Computed values

crystal  system  method  remark  initial-state energy relative to the isolated neutral site and gas-phase H$_{2}$O [eV]
near-interface Hf-O bond (regular, non-defective) in the HfO$_{2}$/Ge(001) stack  1.8 Å into the amorphous HfO2 from interface 1, the upper (001) face of Ge against HfO2, total charge 0, reaction: among the atoms of Hf-O + H2O, a step that breaks Ge-Ge, O-Hf, O-Hf, Hf-O and O-H and forms Ge-O, Hf-O, Hf-O and O-H  r²SCAN+rVV10  one path at one site in one model; an end point may not be fully relaxed; the path dips below its start; not checked against measurements  -0.93